Computed values

Within r2SCAN+rVV10, Ge$_{9}$Se$_{2}$ [P-3m1, no. 164] is found to have a shear modulus G of 41 GPa and a tensile modulus of 102 GPa. Within DFT-r2SCAN, Sc2ZrNi4Si4 [Immm] is found to have a shear modulus G of 110 GPa and a tensile modulus of 268 GPa. Within DFT-r2SCAN, LaMoB4 [Pbam] is found to have a shear modulus G of 169 GPa and a tensile modulus of 393 GPa. Ti$_{24}$Au$_{9}$N$_{16}$ [Cm, no. 8] was studied in DFT-r2SCAN, where its shear modulus G equals 88 GPa and its tensile modulus equals 231 GPa. alpha-PbO2-type germanium oxide [Pbcn, no. 60] was studied in DFT-r2SCAN, where its shear modulus G equals 149 GPa and its tensile modulus equals 375 GPa. When GeO2 (amorphous) is measured, the Young's modulus is 43 GPa. When GeO2 (rutile structure, P42/mnm) is measured, the shear modulus is 150.8 GPa (298 K, isotropic average). Co2NiGe7 [I4/mmm] was studied in DFT-r2SCAN, where its shear modulus G equals 54 GPa and its tensile modulus equals 142 GPa. Bi2OS2 [P4/nmm] was studied in r2SCAN+rVV10, where its shear modulus G equals 31 GPa and its tensile modulus equals 82 GPa. Nb$_{3}$K$_{2}$S$_{6}$ [P6$_{3}$/mcm, no. 193] was studied in DFT-r2SCAN, where its shear modulus G equals 37 GPa and its tensile modulus equals 92 GPa. Within DFT-r2SCAN, Ti$_{4}$Li$_{2}$N$_{5}$ [C2/m, no. 12] is found to have a shear modulus G of 116 GPa and a tensile modulus of 279 GPa. AlPtSi [P4/nmm, no. 129] was studied in DFT-r2SCAN, where its shear modulus G equals 32.7 GPa and its tensile modulus equals 91.9 GPa. Within DFT-r2SCAN, Mg$_{2}$GeSeBr$_{2}$Cl$_{2}$ [P3m1, no. 156] is found to have a shear modulus G of 9 GPa and a tensile modulus of 23 GPa. AlF$_{3}$ (aluminum trifluoride) [P2$_{1}$/m, no. 11] was studied in DFT-r2SCAN, where its shear modulus G equals 54 GPa and its tensile modulus equals 116 GPa. PrIF$_{2}$ [R-3m, no. 166] was studied in r2SCAN+rVV10, where its shear modulus G equals 21 GPa and its tensile modulus equals 53 GPa. La7Cu16ZrO32 [P1] was studied in r2SCAN+U, where its shear modulus G equals 56 GPa and its tensile modulus equals 150 GPa. Ge3Se5 [P-3m1] was studied in DFT-PBEsol, where its shear modulus G equals 13 GPa and its tensile modulus equals 36 GPa. Nb$_{29}$Se$_{6}$S$_{4}$ [C2/m, no. 12] was studied in DFT-r2SCAN, where its shear modulus G equals 39 GPa and its tensile modulus equals 103 GPa. AlIn$_{3}$Tl$_{4}$S$_{8}$ [P6$_{3}$/mmc, no. 194] was studied in r2SCAN+rVV10, where its shear modulus G equals 29 GPa and its tensile modulus equals 74 GPa. RhZn$_{15}$Te$_{16}$ [I-43m, no. 217] was studied in r2SCAN+rVV10, where its shear modulus G equals 25 GPa and its tensile modulus equals 64 GPa. Sr$_{3}$Cl$_{2}$F$_{4}$ [I4/mmm, no. 139] was studied in DFT-r2SCAN, where its shear modulus G equals 31 GPa and its tensile modulus equals 80 GPa. ScTaN [P4/nmm] was studied in DFT-r2SCAN, where its shear modulus G equals 107 GPa and its tensile modulus equals 273 GPa. HgY$_{7}$La$_{2}$N$_{9}$ [P4/mmm, no. 123] was studied in DFT-r2SCAN, where its shear modulus G equals 48 GPa and its tensile modulus equals 121 GPa. Ti$_{4}$N$_{5}$ [P-1, no. 2] was studied in DFT-r2SCAN, where its shear modulus G equals 163 GPa and its tensile modulus equals 397 GPa. Within r2SCAN+rVV10, Ti$_{3}$HfO$_{8}$ [P-1, no. 2] is found to have a shear modulus G of 87 GPa and a tensile modulus of 224 GPa. ScSBr [Pmmn, no. 59] was studied in r2SCAN+rVV10, where its shear modulus G equals 22 GPa and its tensile modulus equals 52 GPa.